Calculated properties

We ran PBEsol on the (11-20) facet of rhombohedral ordered Zr₀.₅Ti₀.₅N (No. 166) (6.2 Å thick film) and found that its work function Φ is 2.99 eV.
When a free-standing 2D crystal of VOCl is calculated with PBEsol, the lattice parameter a is 3.274 Å, the cell parameter along the b axis is 3.833 Å and the thickness between the outermost atoms is 4.967 Å.
We ran PBEsol on the (110) facet of Cu (5.0 Å thick film) and found that its nearest-neighbor distance averaged over all atoms is 2.460 Å, its film thickness (nucleus to nucleus) is 3.620 Å and its shortest interatomic contact is 2.460 Å.
We ran PBE on MgZnAl4Se8 (F-43m) and found that its calculated electronic band gap is 1.57 eV.
When the (100) facet of orthorhombic VTiGe₂ (vanadium titanium germanide) (No. 71) (3.6 Å thick film) is calculated with PBE, the near-Fermi-level density of states (DOS, window half-width ≈ 0.2 eV) is 1.363 states/eV per atom.
We ran PET-MAD-S 1.6 (machine-learned potential) on monoclinic ordered Hf₀.₅Ti₀.₅N (No. 12) and found that its formation energy per atom is -1.95 eV/atom.
When the (110) surface of Ca4ZnO5 (I4/m) (15.9 Å film) is calculated with PBE, the electron affinity (EA) is 1.35 eV.
When a (111) thin film of NiSi₂ (nickel silicide) (ca. 12 Å thick, outermost silicon exchanged for copper) is calculated with PBEsol, the work function Φ is 4.27 eV.
We ran optB88-vdW on the (110) facet of 3C-SiC (No. 216) (slab thickness 9.3 Å, H-passivated) (remark: doubtful: it includes the strain energy of another functional's geometry) and found that its surface formation energy with respect to the bulk and H₂ molecules is 0.033 J/m2.
When the (001) facet of tetragonal Ta₂NbC₃ (tantalum niobium carbide) (No. 139) (13.3 Å thick film) is calculated with PBEsol, the nearest-neighbor distance averaged over all atoms is 2.169 Å, the film thickness (nucleus to nucleus) is 11.25 Å and the shortest interatomic contact is 2.065 Å.
We ran PBEsol on Al on the Cd site in rhombohedral ordered Cd₀.₅Hg₀.₅S (No. 160) (1/7 substitution) and found that its energy of substitution is -0.67 eV.
We ran vdW-DF-cx on trigonal intermetallic Au₂CuSn₃ (No. 164) and found that its near-Fermi-level density of states (DOS, window half-width ≈ 0.4 eV) is 0.329 states/eV per atom.
We ran PBE on the (001) facet of monoclinic HfWO₄ (hafnium tungsten oxide) (No. 4) (5.2 Å thick film) and found that its nearest-neighbor distance averaged over all atoms is 1.966 Å, its film thickness (nucleus to nucleus) is 4.335 Å and its shortest interatomic contact is 1.930 Å.
We ran PBEsol on the (110) facet of GaSb (gallium antimonide) (4.3 Å thick film) and found that its nearest-neighbor distance averaged over all atoms is 2.606 Å, its film thickness (nucleus to nucleus) is 2.753 Å and its shortest interatomic contact is 2.606 Å.
We ran PBE on orthorhombic intermetallic PtCuAl₄ (No. 67) and found that its near-Fermi-level density of states (DOS, window half-width ≈ 0.4 eV) is 0.395 states/eV per atom.
When tetragonal Nb₄CN₂ (No. 119) is calculated with PBEsol, the lattice parameter a is 4.379 Å and the lattice parameter c is 8.694 Å.
When the (010) facet of orthorhombic ordered Ge₀.₅Si₀.₅O₂ (No. 65) (6.1 Å thick film) is calculated with r2SCAN, the surface energy σ is 1.00 J/m2.
We ran PBEsol+D3(BJ) on the (0001) surface of Na (P63/mmc) (15.5 Å film) and found that its near-Fermi-level density of states (DOS, window half-width ≈ 0.2 eV) is 0.477 states/eV per atom.
We ran LDA on Al substituting for Si in Si4GeC3 (P-43m) (1 in 16) and found that its near-Fermi-level density of states (DOS, window half-width ≈ 0.4 eV) is 0.179 states/eV per atom.
We ran HSE06@PBE on the (11-20) facet of trigonal GeSi₂ (No. 156) (slab thickness 5.9 Å, H-passivated) and found that its calculated electronic band gap is 2.16 eV.
We ran PET-MAD-S 1.6 (machine-learned potential) on a neutral N interstitial in A15 Mo3Si (Pm-3n) (32-atom cell, Si-rich) and found that its formation energy E_f is 1.94 eV.
When a sheet of NbMoO4 is calculated with r2SCAN (remark: doubtful), the near-Fermi-level density of states (DOS, window half-width ≈ 0.4 eV) is 0.305 states/eV per atom.
We ran PBEsol on the (110) facet of orthorhombic intermetallic FeNi₂ (No. 47) (6.0 Å thick film) and found that its work function Φ is 5.07 eV.
When the (111) surface of IrSi2 (Fm-3m) (13.1 Å film) is calculated with vdW-DF-C09, the near-Fermi-level density of states (DOS, window half-width ≈ 0.2 eV) is 0.458 states/eV per atom.
We ran Tersoff (force field) on monoclinic Si₇C (No. 8) and found that its mean atomic volume is 17.5 Å^3/atom.
We ran PBEsol on Ga on the Ge site in trigonal MoAlGe (molybdenum aluminum germanide) (No. 153) (1/9 substitution) and found that its near-Fermi-level density of states (DOS, window half-width ≈ 0.4 eV) is 0.468 states/eV per atom.
We ran PBEsol on a neutral vacancy on the Si sublattice (site 2 of 4) in triclinic CoNiSi₄ (cobalt nickel silicide) (No. 2) (supercell size: 36 atoms) and found that its mean outward displacement of first-shell atoms from the defect site is -0.007 Å and its maximum host-atom displacement is 0.049 Å.
When Hg on the Al site in trigonal ordered Ga₀.₇₅Al₀.₂₅As (No. 156) (1/4 substitution) is calculated with PBE, the lattice parameter a is 4.070 Å, the lattice parameter c is 13.49 Å, the average distance from the dopant site to its 4 nearest neighbors is 2.629 Å and the change in average atomic volume is 1.305 %.
When the (11-20) facet of rhombohedral LiGaSe₂ (lithium gallium selenide) (No. 160) (8.1 Å thick film) is calculated with r2SCAN+D3(BJ) (remark: doubtful: it includes the strain energy of another functional's geometry), the surface energy σ is 0.37 J/m2.
When rhombohedral Cd₂TiSnO₆ (cadmium titanium tin oxide) (No. 146) is calculated with SevenNet-l3i5 (machine-learned potential), the bulk modulus B_0 is 135 GPa.
We ran r2SCAN on the (100) facet of tetragonal BaMgSi (barium magnesium silicide) (No. 129) (4.6 Å thick film) and found that its electron affinity (EA) is 1.42 eV.
We ran LDA (VWN) on a free-standing 2D crystal of trigonal WSSe (No. 164) (1L) (remark: doubtful: it includes the strain energy of another functional's geometry) and found that its energy of cleavage is 0.22 J/m2.